DFT results

crystal	symmetry	system	method	remark	result
β-Ga2O3	C2/m	Ca on Ga's site next to a vacancy of Ga, on the Ga site with 4 O neighbours at a mean 1.84 Å and the Ga site with 6 O neighbours at a mean 2.00 Å, net spin 2 μB at charge 0 and 1 μB at charge -1	DD-r2SCAN	the same atoms are lower as another defect	(0/-) defect level above the top of the valence band 2.52 eV; (0/-) defect level below the bottom of the conduction band 3.02 eV
4H-SiC	-	Be substituting for Si complexed with Ga substituting for Si (Be_Si–Ga_Si), most stable geometry for each charge state	DD-r2SCAN	the spin is unsure; not checked against measurements	(0/-) defect level above the top of the valence band 0.47 eV; ∂(ε(0/-1) − E_VBM)/∂P 3 meV/GPa; pressure coefficient of EC − ε(0/-1) 0 meV/GPa
rutile SnO2	P42/mnm	Ca on Sn's site, net spin 1 μB at charge -1 and 0 μB at charge -2	DFT (r2SCAN)	this method missed its lab check	(-/2-) defect level above the top of the valence band 0.50 eV; (-/2-) defect level below the bottom of the conduction band 1.27 eV
diamond cubic Si	-	Ga on a lattice site complexed with Zn on a lattice site (Ga_Si–Zn_Si), net spin moment: 1 μB for charge 0, 0 μB for charge -1	DD-r2SCAN	depends on the cell's size	(0/-) defect level above the top of the valence band 0.22 eV; (0/-) defect level below the bottom of the conduction band 0.92 eV
CuAu-ordered GaAlAs2	-	Sr substituting for Ga (Sr_Ga), alloy with an ordered atomic arrangement	DD-RSH-CAM	may be too deep; a lower state may be missing; a less sure level; this method missed its lab check	(+/0) defect level above the top of the valence band 0.18 eV; (+/0) defect level below the bottom of the conduction band 1.84 eV; (0/-) defect level above the top of the valence band 0.60 eV; (0/-) defect level below the bottom of the conduction band 1.41 eV
alpha-MoO3	#62	interstitial Ar atom (Ar_i)	hybrid DFT (HSE06)	a lower state may be missing; the carriers may be the host's own; a less sure level; a charge may not be stable; the host's gap is unsure; this method missed its lab check	(0/-) defect level above the top of the valence band 3.17 eV; (0/-) defect level below the bottom of the conduction band 0.35 eV
C	Fd-3m	Na on C's site, net spin 3 μB at charge 0 and 2 μB at charge -1	hybrid DFT (HSE06)	the spin is unsure	(0/-) defect level above the top of the valence band 3.29 eV; (0/-) defect level below the bottom of the conduction band 2.00 eV
ordered inverse spinel Zn2SnO4	#91	W substituting for Sn (W_Sn)	hybrid DFT (HSE06)	spin-orbit coupling matters here, and is left out; less sure for a partly filled d or f shell; the host's gap may be too narrow	(2+/+) defect level above the top of the valence band 2.67 eV; (2+/+) defect level below the bottom of the conduction band 0.64 eV
sapphire (Al2O3)	-	N substituting for O (N_O), net spin moment: 0 μB for charge +1, 1 μB for charge 0	DD-r2SCAN	the spin is unsure	(+/0) defect level above the top of the valence band 2.03 eV; (+/0) defect level below the bottom of the conduction band 8.12 eV
antiferrodistortive SrTiO3	-	Os substituting for Ti (Os_Ti), net spin moment: 0 μB for charge +4, 1 μB for charge +3	hybrid DFT (HSE06)	depends on the cell's size; may include a distortion of the host itself	(4+/3+) defect level above the top of the valence band 0.74 eV; (4+/3+) defect level below the bottom of the conduction band 2.62 eV
interstitial Ir in OSG (SiCOH) (a quarter of bridging linkages CH2)	-	mean of per-cell minimum-energy sites	HSE06 on r2SCAN geometries	not checked against measurements; the glass is a bond-switching model	(+/0) defect level above the top of the valence band 2.76 eV; (0/-) defect level above the top of the valence band 3.79 eV
zincite (ZnO)	-	Ag substituting for Zn complexed with F substituting for O (Ag_Zn–F_O), most stable geometry for each charge state	DD-r2SCAN	not checked against measurements	(+/0) defect level above the top of the valence band 1.12 eV; ∂(ε(+1/0) − E_VBM)/∂P -1 meV/GPa; pressure coefficient of EC − ε(+1/0) 17 meV/GPa
monoclinic HfO2	#14	Si substituting for Hf complexed with a vacant O site (Si_Hf–Va_O), oxygen site having 3 hafnium neighbours, mean distance 2.08 Å, excess of spin-up over spin-down worth 0 μB at charge -2 and 1 μB at charge -3, charge -3 relaxed to a metastable form	DD-r2SCAN	it has rearranged away from the named sites; one charge is never the lowest (negative U)	(2-/3-) defect level above the top of the valence band 5.91 eV; (2-/3-) defect level below the bottom of the conduction band 0.67 eV
monoclinic As2Se3	P21/c	Ni on As's site, on the 4e site with 3 Se neighbours at a mean 2.42 Å	hybrid DFT (HSE06)	less sure for a partly filled d or f shell; this method missed its lab check	(+/0) defect level above the top of the valence band 0.12 eV; (+/0) defect level below the bottom of the conduction band 1.92 eV; (0/-) defect level above the top of the valence band 0.53 eV; (0/-) defect level below the bottom of the conduction band 1.51 eV
HfZrO4	#4	Pt substituting for Hf (Pt_Hf), alloy with an ordered atomic arrangement	DD-RSH-CAM	spin-orbit coupling matters here, and is left out; less sure for a partly filled d or f shell; the carriers may be the host's own; a charge may not be stable	(2+/+) defect level above the top of the valence band 0.96 eV; (2+/+) defect level below the bottom of the conduction band 5.76 eV
monoclinic ZrO2	#14	Au substituting for Zr (Au_Zr), net spin moment: 1 μB for charge 0, 0 μB for charge -1	hybrid DFT (HSE06)	one charge is never the lowest (negative U)	(0/-) defect level above the top of the valence band 1.11 eV; (0/-) defect level below the bottom of the conduction band 4.18 eV